Calculated properties

Task: estimate the HSE06+D3 result for ZrS2Br2 in C2/m, No. 12.
Answer: mean distance from Zr to its 8 nearest neighbours 2.674 Å

Task: estimate the r2SCAN meta-GGA result for ZrSc2Pt3Pd3In3 in Imm2, No. 44.
Answer: mean distance from Zr to its 8 nearest neighbours 2.826 Å